Calculated properties

Q: What does isotropic Eliashberg theory in r2SCAN give for Hf₃Nb₂B₆ in Cmmm?
A: The superconducting temperature by isotropic Eliashberg theory in r2SCAN is 0.0 K.

Q: What does isotropic Eliashberg theory in r2SCAN give for 1T-IrTe₂?
A: The superconducting temperature by isotropic Eliashberg theory in r2SCAN is 5.2 K.

Task: estimate the isotropic Eliashberg theory in r2SCAN result for InSb₂Te₄ in R-3m.
Answer: superconducting temperature by isotropic Eliashberg theory in r2SCAN 6.1 K

Task: estimate the isotropic Eliashberg theory in r2SCAN result for WCoB in Pnma.
Answer: superconducting temperature by isotropic Eliashberg theory in r2SCAN 0.0 K

Task: estimate the isotropic Eliashberg theory in r2SCAN result for LaCuSbO in P4/nmm.
Answer: superconducting temperature by isotropic Eliashberg theory in r2SCAN 0.7 K

Task: estimate the isotropic Eliashberg theory in r2SCAN result for ScHf₃ in P6₃/mmc.
Answer: superconducting temperature by isotropic Eliashberg theory in r2SCAN 0.0 K

Q: What does isotropic Eliashberg theory in r2SCAN give for Pa₅Hf in C2/m?
A: The superconducting temperature by isotropic Eliashberg theory in r2SCAN is 1.3 K.

Task: estimate the isotropic Eliashberg theory in r2SCAN result for LaMgNi2Ge2 in P-3m1.
Answer: superconducting temperature by isotropic Eliashberg theory in r2SCAN 6.7 K